DFT results

Calculations on a Hg_Ga center (3-fold site) in Sr-Ga compound SrGa₆ (P4/mmm) (on 1 of 24 sublattice sites) with HSE06 hybrid DFT yield a N(E) within ~0.4 eV of EF of 0.255 states/eV per atom.

With DFT (PBEsol), we obtain for a Ca_Y center (6-fold site) in Y-Ni-Ga compound YNi₃Ga₂ (P6/mmm) (on 1 of 6 sublattice sites) a N(E) within ~0.4 eV of EF of 0.542 states/eV per atom.

Calculations on Hf3ZrS7Te (Pm) with HSE06+D3(BJ) (remark: doubtful: the average over energy may be far from the value at the Fermi level itself, and can even change the other way) yield a N(E) within ~0.4 eV of EF of 0.064 states/eV per atom.

With HSE03, we obtain for a Bi_Nb center (site 2 of 2) in calcium niobium oxide Ca₂Nb₃O₈ (C2/m) (on 1 of 6 sublattice sites) (remark: doubtful: the average over energy may be far from the value at the Fermi level itself, and can even change the other way) a N(E) within ~0.4 eV of EF of 0.113 states/eV per atom.

Calculations on a neutral Rh vacancy in La2RhSi3 (P6/mmm) (24-atom cell) with HSE06 hybrid DFT yield a N(E) within ~0.4 eV of EF of 0.379 states/eV per atom.

Calculations on the strontium silver copper antimonide SrAgCu₂Sb₂ (P3̄m1) with SG4 yield a N(E) within ~0.4 eV of EF of 0.396 states/eV per atom.

With HSE06 hybrid DFT, we obtain for ZrNi3Ge2 (P63/mmc) a N(E) within ~0.4 eV of EF of 0.451 states/eV per atom.

With HSE06 hybrid DFT, we obtain for a Hf_Zr center in Zr-Hg compound ZrHg (P4/mmm) (on 1 of 16 sublattice sites) a N(E) within ~0.4 eV of EF of 0.768 states/eV per atom.

With vdW-DF-C09, we obtain for a Va_Au (q = 0) center (next to 7 Au, 3 In and 2 Pd) in Pd-Au-In compound PdAu₄In (C2/m) (supercell of 36 atoms) a N(E) within ~0.4 eV of EF of 0.321 states/eV per atom.

Calculations on a Va_Ta (q = 0) center in Zr-Ta-Ir compound ZrTaIr₆ (P4/mmm) (supercell of 32 atoms) with r2SCAN meta-GGA yield a N(E) within ~0.4 eV of EF of 0.711 states/eV per atom.

Calculations on a neutral Ca vacancy in CaPt3P (C2/m) (30-atom cell) with MS-PBEl yield a N(E) within ~0.4 eV of EF of 0.387 states/eV per atom.

With optB88-vdW, we obtain for the manganese nickel gold nitride Mn₂Ni₄Au₂N (I4/mmm) (remark: not the ground state) a N(E) within ~0.4 eV of EF of 0.656 states/eV per atom, a degree of spin polarisation around EF of -19.50 % and a largest atomic spin magnetic moment of 3.246 μB.

With HSE12s, we obtain for the Ti-Rh-Ir compound Ti₃RhIr₈ (P2/m) a N(E) within ~0.4 eV of EF of 0.540 states/eV per atom.

With BLYP, we obtain for Ta5MoN6 (P-6) a N(E) within ~0.4 eV of EF of 0.312 states/eV per atom.

Calculations on the Hf-Co-Ga compound Hf₃Co₃Ga (Cmcm) with vdW-DF2 yield a N(E) within ~0.4 eV of EF of 0.825 states/eV per atom.

With r2SCAN meta-GGA, we obtain for a Va_Zr (q = 0) center in hafnium zirconium phosphide HfZr₃P₄ (Pm3̄m) (supercell of 32 atoms) a N(E) within ~0.4 eV of EF of 0.420 states/eV per atom.

With DFT (PBEsol), we obtain for an Au_Fe center in B2 FeAl (on 1 of 16 sublattice sites) a N(E) within ~0.4 eV of EF of 1.041 states/eV per atom, a degree of spin polarisation around EF of -53.45 %, a total spin moment ms of the cell of 8.871 μB and a largest atomic spin magnetic moment of 0.826 μB.

With HSE06 hybrid DFT, we obtain for Mg₃Y₃PdCuAl (P3) a N(E) within ~0.4 eV of EF of 0.602 states/eV per atom.

Calculations on a Lu_Ta center in MAX-phase Ta₂GaC (on 1 of 16 sublattice sites) with HSE06 hybrid DFT yield a N(E) within ~0.4 eV of EF of 0.278 states/eV per atom.

Calculations on the niobium molybdenum silicide Nb₂Mo₃Si₁₀ (Fmmm) with HSE06 hybrid DFT yield a N(E) within ~0.4 eV of EF of 0.196 states/eV per atom.

With BEEF-vdW, we obtain for a Sn_Ga center (12-fold site) in Zr-Ir-Ga compound Zr₃IrGa₅ (P31m) (on 1 of 15 sublattice sites) a N(E) within ~0.4 eV of EF of 0.498 states/eV per atom.

With HSE06 hybrid DFT, we obtain for the cesium rubidium cadmium antimonide CsRbCd₂Sb₂ (P4mm) a N(E) within ~0.4 eV of EF of 0.084 states/eV per atom.

Calculations on the scandium palladium telluride ScPd₅Te (P4/mmm) with AM05 yield a N(E) within ~0.4 eV of EF of 0.385 states/eV per atom.

With DFT (PBEsol), we obtain for a Ge_C center (next to 3 Nb and 3 V) in vanadium niobium tantalum carbide V₂NbTa₂C₅ (R3̄m) (on 1 of 20 sublattice sites) (remark: doubtful: the cells may differ in a second way, such as a distortion that only some of them made, so their differences needn't come from the stated change) a N(E) within ~0.4 eV of EF of 0.366 states/eV per atom.